Calculated properties

Q: What does PET-OMat-S (machine-learned potential) give for Li2Mg2SbP (#99)?
A: The mean atomic volume is 21.6 Å3/atom.

Task: estimate the WC result for TaCuGe2 (P4/nmm).
Answer: mean atomic volume 15.0 Å3/atom

Q: What does DFT (r2SCAN) give for HfZrO4 (P-4m2) (1 + 1 superlattice) (remark: doubtful)?
A: The lattice thermal conductivity perpendicular to the c axis at 300 K is 3.922 W/m·K.

Task: estimate the r2SCAN+SOC result for Sc3Sb2Se (Immm) (-1.2% uniaxial strain along [100]).
Answer: mean atomic volume 23.6 Å3/atom

Task: estimate the DFT (r2SCAN) result for Al3BSb3As (#38).
Answer: heat of formation -0.11 eV atom⁻¹

Task: estimate the PET-OMAD-S (machine-learned potential) result for BaSrAg2P2 (#164).
Answer: bulk modulus 56 GPa

Task: estimate the DFT (r2SCAN) result for Nb3Zn (Pm-3n).
Answer: D(E) averaged from about 0.2 eV below to about 0.2 eV above EF 1.241 states/eV per atom

Task: estimate the GFN1-xTB (tight binding) result for TiMoS3Se (#156) (+1.5% uniaxial deformation along [11-20]) (remark: doubtful: it relaxed to a cell whose proportions differ from the given one's by over 8%).
Answer: mean atomic volume 18.2 Å3/atom

Q: What does PBEsol+DMFT give for L12 Fe3Ga (+3% [001]/[110] shear strain)?
A: The maximum dynamically screened moment of a d shell in the paramagnetic state is 1.767 μ_B and the maximum short-time (τ = 0) d-shell moment is 2.319 μ_B.

Task: estimate the vdW-DF3-opt1 result for hexagonal ZnTe (#186) ((10-10) in-plane biaxial strain of +2.4%, no out-of-plane cell relaxation).
Answer: strain-induced change in total energy 9.391 meV per atom and half-trace of the in-plane stress tensor (compression negative) 2.561 GPa

Q: What does PET-OMAD-S (machine-learned potential) give for Cs3KCu3Ag (#25)?
A: The maximum phonon frequency at Γ (simulation cell) is 242.5 cm⁻¹ and the E_mix (ref. Cs4Cu3Ag and K4Cu3Ag, both Pmm2) is 5.397 meV per atom.

Task: estimate the DFT-LDA result for TiNbMo2 (#6).
Answer: computed VBM–CBM gap 0.00 eV

Q: What does PET-OMat-S (machine-learned potential) give for CoIr3Sb4Te4 (#146) (ε_biax = -1.2% in the (0001) plane)?
A: The mean atomic volume is 21.8 Å3/atom.

Task: estimate the hybrid DFT (HSE06) result for LiTaOsPb (#216).
Answer: computed lowest direct band-gap energy E_dir 1.986 eV

Q: What does DFT (r2SCAN) give for FrCsAt2 (#123) (ε_biax = -1.6% in the (001) plane)?
A: The low-frequency dielectric constant is 7.1.

Task: estimate the SCAN result for Bi2O2Se (#139).
Answer: computed VBM–CBM gap 0.69 eV

Q: What does RPA@r2SCAN give for Cr2Ni (#227) (remark: doubtful: it includes the strain energy of another functional's geometry)?
A: The heat of formation is 0.38 eV atom⁻¹.

Task: estimate the DFT (r2SCAN) result for AsTe2 (#12) (+1.5% [001]/[010] shear strain).
Answer: strain-induced change in total energy 0.267 meV per atom and τ 0.170 GPa

Task: estimate the r2SCAN+rVV10 result for SnSeTe (#186).
Answer: mass density 6.121 g/cm3, mean distance to the closest neighbouring atom 2.815 angstrom, a-axis length 3.970 angstrom, length of lattice vector c 12.93 angstrom and average distance from the Sn site to its 6 nearest neighbors 2.838 angstrom

Q: What does DFT (PBEsol) give for Ag4Zn2Al (#65)?
A: The bulk modulus is 102 GPa.

Q: What does r2SCAN+D3(BJ) give for CuAuCdGeS3Te (#1) (at a pressure of 2 GPa)?
A: The mean atomic volume is 21.9 Å3/atom.

Q: What does DFT (r2SCAN) give for Ga4AsSb3 (R3m)?
A: The heat of formation is -0.26 eV atom⁻¹.

Q: What does DFT (r2SCAN) give for Ba2AlIn3Se4Te4 (#6)?
A: The mean separation ⟨d⟩ between aluminum and its 4 closest neighbors is 2.539 angstrom and the mean separation ⟨d⟩ between indium and its 4 closest neighbors is 2.712 angstrom.

Q: What does DFT (r2SCAN) give for BiScO2S (#99)?
A: The electron band mass is 0.32 m_0.

Q: What does SevenNet-0 (machine-learned potential) give for ilmenite-type ZnSiO3?
A: The heat of formation is -2.16 eV atom⁻¹.
Experiment gives ZnSiO3 (phase not stated) a formation enthalpy of -1260 kJ/mol, or -2.612 eV/atom (298 K).

Task: estimate the OFR2 result for YPd2Al (#194) (+1.12% [11-20]/[1-100] shear strain).
Answer: D(E) averaged from about 0.2 eV below to about 0.2 eV above EF 0.568 states/eV per atom, strain-induced change in total energy 0.221 meV per atom and τ 0.411 GPa

Task: estimate the hybrid DFT (HSE06) result for RbBrF2 (R-3m).
Answer: heat of formation -1.82 eV atom⁻¹

Q: What does DFT (PBEsol) give for Hf2TiRu3Fe3Ge3 (#44)?
A: The polycrystalline transverse sound velocity is 3.091 km s⁻¹ and the Debye temperature from elastic constants is 431.1 K.

Q: What does optB88-vdW give for rock-salt InSe (Fm-3m) (+2.25% biaxial strain in the (001) plane)?
A: The lowest zone-centre optic mode frequency (negative when imaginary) is 63.85 cm⁻¹.

Q: What does DFT (r2SCAN) give for Ga2AlP2As (#119)?
A: The a-axis length is 3.912 angstrom, the length of lattice vector c is 16.56 angstrom, the mass density is 3.975 g/cm3, the mean distance to the closest neighbouring atom is 2.385 angstrom, the minimum first-shell distance around Ga is 2.378 angstrom and the maximum distance from Ga to its first-shell neighbors is 2.431 angstrom.

Task: estimate the HLE17 result for cubic double perovskite Sr2AlTaO6 (at a pressure of 2.5 GPa).
Answer: computed lowest direct band-gap energy E_dir 3.879 eV

Task: estimate the SCAN result for RuPdSi2 (#225).
Answer: D(E) averaged from about 0.2 eV below to about 0.2 eV above EF 0.831 states/eV per atom and ⟨vF⟩ 4.107 10⁵ m/s